First-principles data

We ran r2SCAN+rVV10 on orthorhombic Ba4Bi2S (111) (space group No. 55) and found that its surface energy γ is 0.48 J/m^2.
When BaCu2Ge2O7 (space group Pnma) is calculated with r2SCAN+U, the K_0 is 83 GPa.